compound	symmetry	functional	remark	net spin moment [μB/atom]
La2Zn3Ga5	P-4m2	r²SCAN	-	0.00
ScInO3	R-3	HSE06	-	0.00
Zn3Ga2Se6	R3	r²SCAN	-	0.00
Y8Al7RhO24	P-1	r2SCAN0	-	0.00
RhW7S16	P1	HSE06+D3	-	0.00
Zr3WN6	Ia-3	r²SCAN	-	0.00
SmCu2Al	Pnma	r²SCAN	4f moments left out	0.00
Nb5Pd2	Fmmm	r2SCAN+rVV10	-	0.00
1T-IrTe2	-	r2SCAN+rVV10	-	0.00
Ag16Cd7Ge8WTe8Se24	P1	r2SCAN+rVV10	-	0.00
SrNi3	R-3m	r²SCAN	-	0.27
Sr2CdZnS4	I-42m	r²SCAN	-	0.00
AcIr2Ga2	P4/nmm	r²SCAN	-	0.00
FeNiSi	Pnma	GGA-PBEsol	-	0.50
Y3C5	P4/mmm	r²SCAN	-	0.00
SrZnB2O5	P-1	r²SCAN	-	0.00
Ag16Ga8Al8Se31S	P1	HSEsol	-	0.00
V3Te2	I4/mmm	r2SCAN+rVV10	-	0.17
LiIrSn4	I4/mcm	r²SCAN	-	0.00
TaNbSe	P4/nmm	r²SCAN	-	0.00
quadruple perovskite NaCu3Ru4O12	-	r²SCAN	-	0.30
YNiGa3Ge	I4mm	r2SCAN+rVV10	-	0.00
Ga8P8Se31S	P1	optB86b-vdW	-	0.00
Ca2CdN2	I4/mmm	optB86b-vdW	-	0.00